Computed values

With binary-encounter-Bethe (BEB) theory on Hartree-Fock orbitals with an ωB97M-V threshold, we obtain for gaseous BMe(NH2)2 (name: diamino(methyl)borane) (remark: not checked against measurements) a total ionisation cross section σ_ion for 10 eV electrons of 0.0991 Å², a total ionisation cross section σ_ion for 12 eV electrons of 0.373 Å², a total ionisation cross section σ_ion for 15 eV electrons of 1.23 Å², a total ionisation cross section σ_ion for 20 eV electrons of 3.24 Å², a total ionisation cross section σ_ion for 30 eV electrons of 6.41 Å² and a total ionisation cross section σ_ion for 50 eV electrons of 9.18 Å². Calculations on gaseous IrMeCl3 (name: trichloro(methyl)iridium) with binary-encounter-Bethe (BEB) theory on Hartree-Fock orbitals with an ωB97M-V threshold (remark: not checked against measurements; Hartree-Fock's electronic state may differ from DFT's) yield a total ionisation cross section σ_ion for 10 eV electrons of 0.0360 Å², a total ionisation cross section σ_ion for 12 eV electrons of 0.245 Å², a total ionisation cross section σ_ion for 15 eV electrons of 1.67 Å², a total ionisation cross section σ_ion for 20 eV electrons of 5.44 Å², a total ionisation cross section σ_ion for 30 eV electrons of 10.8 Å² and a total ionisation cross section σ_ion for 50 eV electrons of 15.4 Å². With binary-encounter-Bethe (BEB) theory on Hartree-Fock orbitals with an ωB97M-V threshold, we obtain for gaseous RuCl2(CO)2 (name: dicarbonyldichlororuthenium) (remark: not checked against measurements; Hartree-Fock's electronic state may differ from DFT's) a total ionisation cross section σ_ion for 10 eV electrons of 0.0785 Å², a total ionisation cross section σ_ion for 12 eV electrons of 0.597 Å², a total ionisation cross section σ_ion for 15 eV electrons of 2.12 Å², a total ionisation cross section σ_ion for 20 eV electrons of 5.11 Å², a total ionisation cross section σ_ion for 30 eV electrons of 9.94 Å² and a total ionisation cross section σ_ion for 50 eV electrons of 14.3 Å². With binary-encounter-Bethe (BEB) theory on Hartree-Fock orbitals with an ωB97M-V threshold, we obtain for gaseous SiH3(dmae) (name: (2-dimethylaminoethoxy)silane) (remark: not checked against measurements) a total ionisation cross section σ_ion for 10 eV electrons of 0.195 Å², a total ionisation cross section σ_ion for 12 eV electrons of 0.555 Å², a total ionisation cross section σ_ion for 15 eV electrons of 1.88 Å², a total ionisation cross section σ_ion for 20 eV electrons of 5.43 Å², a total ionisation cross section σ_ion for 30 eV electrons of 11.3 Å² and a total ionisation cross section σ_ion for 50 eV electrons of 16.4 Å². Calculations on gaseous SiFClI (name: chlorofluoroiodosilyl radical) with binary-encounter-Bethe (BEB) theory on Hartree-Fock orbitals with an ωB97M-V threshold (remark: not checked against measurements) yield a total ionisation cross section σ_ion for 10 eV electrons of 0.140 Å², a total ionisation cross section σ_ion for 12 eV electrons of 0.718 Å², a total ionisation cross section σ_ion for 15 eV electrons of 2.24 Å², a total ionisation cross section σ_ion for 20 eV electrons of 4.89 Å², a total ionisation cross section σ_ion for 30 eV electrons of 8.40 Å² and a total ionisation cross section σ_ion for 50 eV electrons of 11.0 Å². With binary-encounter-Bethe (BEB) theory on Hartree-Fock orbitals with an ωB97M-V threshold, we obtain for gaseous Nb(NtBu)(OH)3 (name: (tert-butylimido)trihydroxoniobium) (remark: not checked against measurements; Hartree-Fock's electronic state may differ from DFT's) a total ionisation cross section σ_ion for 10 eV electrons of 0.198 Å², a total ionisation cross section σ_ion for 12 eV electrons of 0.743 Å², a total ionisation cross section σ_ion for 15 eV electrons of 2.10 Å², a total ionisation cross section σ_ion for 20 eV electrons of 6.43 Å², a total ionisation cross section σ_ion for 30 eV electrons of 13.3 Å² and a total ionisation cross section σ_ion for 50 eV electrons of 19.4 Å². Calculations on gaseous TiF3 (name: titanium trifluoride) with binary-encounter-Bethe (BEB) theory on Hartree-Fock orbitals with an ωB97M-V threshold (remark: not checked against measurements; Hartree-Fock's electronic state may differ from DFT's) yield a total ionisation cross section σ_ion for 10 eV electrons of 0.00383 Å², a total ionisation cross section σ_ion for 12 eV electrons of 0.0660 Å², a total ionisation cross section σ_ion for 15 eV electrons of 0.157 Å², a total ionisation cross section σ_ion for 20 eV electrons of 0.677 Å², a total ionisation cross section σ_ion for 30 eV electrons of 2.40 Å² and a total ionisation cross section σ_ion for 50 eV electrons of 4.27 Å². Calculations on gaseous GeMe3(SMe) (name: (methanethiolato)trimethylgermane) with binary-encounter-Bethe (BEB) theory on Hartree-Fock orbitals with an ωB97M-V threshold (remark: not checked against measurements) yield a total ionisation cross section σ_ion for 10 eV electrons of 0.395 Å², a total ionisation cross section σ_ion for 12 eV electrons of 1.20 Å², a total ionisation cross section σ_ion for 15 eV electrons of 3.02 Å², a total ionisation cross section σ_ion for 20 eV electrons of 7.45 Å², a total ionisation cross section σ_ion for 30 eV electrons of 13.5 Å² and a total ionisation cross section σ_ion for 50 eV electrons of 18.2 Å². Calculations on gaseous MoMeCl3 (name: trichloro(methyl)molybdenum) with binary-encounter-Bethe (BEB) theory on Hartree-Fock orbitals with an ωB97M-V threshold (remark: not checked against measurements; Hartree-Fock's electronic state may differ from DFT's) yield a total ionisation cross section σ_ion for 10 eV electrons of 0.191 Å², a total ionisation cross section σ_ion for 12 eV electrons of 0.495 Å², a total ionisation cross section σ_ion for 15 eV electrons of 1.83 Å², a total ionisation cross section σ_ion for 20 eV electrons of 5.78 Å², a total ionisation cross section σ_ion for 30 eV electrons of 11.0 Å² and a total ionisation cross section σ_ion for 50 eV electrons of 15.3 Å². Calculations on gaseous CHFI2 (name: fluorodiiodomethane) with binary-encounter-Bethe (BEB) theory on Hartree-Fock orbitals with an ωB97M-V threshold (remark: not checked against measurements) yield a total ionisation cross section σ_ion for 10 eV electrons of 0.112 Å², a total ionisation cross section σ_ion for 12 eV electrons of 1.19 Å², a total ionisation cross section σ_ion for 15 eV electrons of 3.34 Å², a total ionisation cross section σ_ion for 20 eV electrons of 6.30 Å², a total ionisation cross section σ_ion for 30 eV electrons of 9.93 Å² and a total ionisation cross section σ_ion for 50 eV electrons of 12.4 Å². With binary-encounter-Bethe (BEB) theory on Hartree-Fock orbitals with an ωB97M-V threshold, we obtain for gaseous AgBr (name: silver monobromide) (remark: not checked against measurements; its ionization threshold is unsure; Hartree-Fock's electronic state may differ from DFT's) a total ionisation cross section σ_ion for 10 eV electrons of 0.292 Å², a total ionisation cross section σ_ion for 12 eV electrons of 1.41 Å², a total ionisation cross section σ_ion for 15 eV electrons of 2.90 Å², a total ionisation cross section σ_ion for 20 eV electrons of 5.17 Å², a total ionisation cross section σ_ion for 30 eV electrons of 7.83 Å² and a total ionisation cross section σ_ion for 50 eV electrons of 9.64 Å². With binary-encounter-Bethe (BEB) theory on Hartree-Fock orbitals with an ωB97M-V threshold, we obtain for gaseous ReH4 (name: rhenium tetrahydride) (remark: not checked against measurements; Hartree-Fock's electronic state may differ from DFT's) a total ionisation cross section σ_ion for 10 eV electrons of 0.151 Å², a total ionisation cross section σ_ion for 12 eV electrons of 0.381 Å², a total ionisation cross section σ_ion for 15 eV electrons of 1.36 Å², a total ionisation cross section σ_ion for 20 eV electrons of 3.37 Å², a total ionisation cross section σ_ion for 30 eV electrons of 5.74 Å² and a total ionisation cross section σ_ion for 50 eV electrons of 7.25 Å². With binary-encounter-Bethe (BEB) theory on Hartree-Fock orbitals with an ωB97M-V threshold, we obtain for gaseous Mo(NtBu)2F2 (name: bis(tert-butylimido)difluoromolybdenum) (remark: not checked against measurements; Hartree-Fock's electronic state may differ from DFT's) a total ionisation cross section σ_ion for 10 eV electrons of 0.141 Å², a total ionisation cross section σ_ion for 12 eV electrons of 0.554 Å², a total ionisation cross section σ_ion for 15 eV electrons of 2.09 Å², a total ionisation cross section σ_ion for 20 eV electrons of 7.66 Å², a total ionisation cross section σ_ion for 30 eV electrons of 17.2 Å² and a total ionisation cross section σ_ion for 50 eV electrons of 25.9 Å². With binary-encounter-Bethe (BEB) theory on Hartree-Fock orbitals with an ωB97M-V threshold, we obtain for gaseous SiHBrI (name: bromoiodosilyl radical) (remark: not checked against measurements) a total ionisation cross section σ_ion for 10 eV electrons of 0.253 Å², a total ionisation cross section σ_ion for 12 eV electrons of 1.06 Å², a total ionisation cross section σ_ion for 15 eV electrons of 3.27 Å², a total ionisation cross section σ_ion for 20 eV electrons of 6.59 Å², a total ionisation cross section σ_ion for 30 eV electrons of 10.4 Å² and a total ionisation cross section σ_ion for 50 eV electrons of 12.6 Å². Calculations on gaseous GeMe(NMe2) (name: (dimethylamido)(methyl)germanium) with binary-encounter-Bethe (BEB) theory on Hartree-Fock orbitals with an ωB97M-V threshold (remark: not checked against measurements) yield a total ionisation cross section σ_ion for 10 eV electrons of 0.549 Å², a total ionisation cross section σ_ion for 12 eV electrons of 1.36 Å², a total ionisation cross section σ_ion for 15 eV electrons of 2.73 Å², a total ionisation cross section σ_ion for 20 eV electrons of 5.90 Å², a total ionisation cross section σ_ion for 30 eV electrons of 10.4 Å² and a total ionisation cross section σ_ion for 50 eV electrons of 13.9 Å². With binary-encounter-Bethe (BEB) theory on Hartree-Fock orbitals with an ωB97M-V threshold, we obtain for gaseous GaS (name: gallium monosulfide) (remark: not checked against measurements) a total ionisation cross section σ_ion for 10 eV electrons of 0.199 Å², a total ionisation cross section σ_ion for 12 eV electrons of 1.15 Å², a total ionisation cross section σ_ion for 15 eV electrons of 2.62 Å², a total ionisation cross section σ_ion for 20 eV electrons of 4.48 Å², a total ionisation cross section σ_ion for 30 eV electrons of 6.40 Å² and a total ionisation cross section σ_ion for 50 eV electrons of 7.50 Å². Calculations on gaseous CoMe2 (name: dimethylcobalt) with binary-encounter-Bethe (BEB) theory on Hartree-Fock orbitals with an ωB97M-V threshold (remark: not checked against measurements; its ionization threshold is unsure; Hartree-Fock's electronic state may differ from DFT's) yield a total ionisation cross section σ_ion for 10 eV electrons of 0.117 Å², a total ionisation cross section σ_ion for 12 eV electrons of 0.508 Å², a total ionisation cross section σ_ion for 15 eV electrons of 1.48 Å², a total ionisation cross section σ_ion for 20 eV electrons of 3.60 Å², a total ionisation cross section σ_ion for 30 eV electrons of 6.50 Å² and a total ionisation cross section σ_ion for 50 eV electrons of 8.88 Å². With binary-encounter-Bethe (BEB) theory on Hartree-Fock orbitals with an ωB97M-V threshold, we obtain for gaseous GaMe3(C2H4) (name: (ethylene)trimethylgallium) (remark: not checked against measurements) a total ionisation cross section σ_ion for 10 eV electrons of 0.243 Å², a total ionisation cross section σ_ion for 12 eV electrons of 0.991 Å², a total ionisation cross section σ_ion for 15 eV electrons of 2.48 Å², a total ionisation cross section σ_ion for 20 eV electrons of 6.47 Å², a total ionisation cross section σ_ion for 30 eV electrons of 12.1 Å² and a total ionisation cross section σ_ion for 50 eV electrons of 16.7 Å². Calculations on gaseous InH3(NH3) (name: amminetrihydridoindium) with binary-encounter-Bethe (BEB) theory on Hartree-Fock orbitals with an ωB97M-V threshold (remark: not checked against measurements) yield a total ionisation cross section σ_ion for 10 eV electrons of 0.116 Å², a total ionisation cross section σ_ion for 12 eV electrons of 0.909 Å², a total ionisation cross section σ_ion for 15 eV electrons of 2.13 Å², a total ionisation cross section σ_ion for 20 eV electrons of 3.89 Å², a total ionisation cross section σ_ion for 30 eV electrons of 6.30 Å² and a total ionisation cross section σ_ion for 50 eV electrons of 8.27 Å². With binary-encounter-Bethe (BEB) theory on Hartree-Fock orbitals with an ωB97M-V threshold, we obtain for gaseous AlMe3(C2H4) (name: (ethylene)trimethylaluminium) (remark: not checked against measurements) a total ionisation cross section σ_ion for 10 eV electrons of 0.226 Å², a total ionisation cross section σ_ion for 12 eV electrons of 1.02 Å², a total ionisation cross section σ_ion for 15 eV electrons of 2.72 Å², a total ionisation cross section σ_ion for 20 eV electrons of 6.91 Å², a total ionisation cross section σ_ion for 30 eV electrons of 12.6 Å² and a total ionisation cross section σ_ion for 50 eV electrons of 17.0 Å². With binary-encounter-Bethe (BEB) theory on Hartree-Fock orbitals with an ωB97M-V threshold, we obtain for gaseous Cu(OtBu) (name: (tert-butoxo)copper) (remark: not checked against measurements; Hartree-Fock's electronic state may differ from DFT's) a total ionisation cross section σ_ion for 10 eV electrons of 0.418 Å², a total ionisation cross section σ_ion for 12 eV electrons of 0.885 Å², a total ionisation cross section σ_ion for 15 eV electrons of 2.12 Å², a total ionisation cross section σ_ion for 20 eV electrons of 5.03 Å², a total ionisation cross section σ_ion for 30 eV electrons of 9.49 Å² and a total ionisation cross section σ_ion for 50 eV electrons of 13.8 Å². Calculations on gaseous SiMe3(acac) (name: (acetylacetonato)trimethylsilane) with binary-encounter-Bethe (BEB) theory on Hartree-Fock orbitals with an ωB97M-V threshold (remark: not checked against measurements) yield a total ionisation cross section σ_ion for 10 eV electrons of 0.212 Å², a total ionisation cross section σ_ion for 12 eV electrons of 0.620 Å², a total ionisation cross section σ_ion for 15 eV electrons of 2.04 Å², a total ionisation cross section σ_ion for 20 eV electrons of 7.13 Å², a total ionisation cross section σ_ion for 30 eV electrons of 15.3 Å² and a total ionisation cross section σ_ion for 50 eV electrons of 22.6 Å². With binary-encounter-Bethe (BEB) theory on Hartree-Fock orbitals with an ωB97M-V threshold, we obtain for gaseous SiF3(NEtMe) (name: (ethylmethylamino)trifluorosilane) (remark: not checked against measurements) a total ionisation cross section σ_ion for 10 eV electrons of 0.0745 Å², a total ionisation cross section σ_ion for 12 eV electrons of 0.334 Å², a total ionisation cross section σ_ion for 15 eV electrons of 0.850 Å², a total ionisation cross section σ_ion for 20 eV electrons of 2.94 Å², a total ionisation cross section σ_ion for 30 eV electrons of 7.55 Å² and a total ionisation cross section σ_ion for 50 eV electrons of 12.2 Å². Calculations on gaseous MgH(NHMe) (name: hydrido(methylamido)magnesium) with binary-encounter-Bethe (BEB) theory on Hartree-Fock orbitals with an ωB97M-V threshold (remark: not checked against measurements) yield a total ionisation cross section σ_ion for 10 eV electrons of 0.398 Å², a total ionisation cross section σ_ion for 12 eV electrons of 1.02 Å², a total ionisation cross section σ_ion for 15 eV electrons of 2.24 Å², a total ionisation cross section σ_ion for 20 eV electrons of 4.35 Å², a total ionisation cross section σ_ion for 30 eV electrons of 6.98 Å² and a total ionisation cross section σ_ion for 50 eV electrons of 8.81 Å².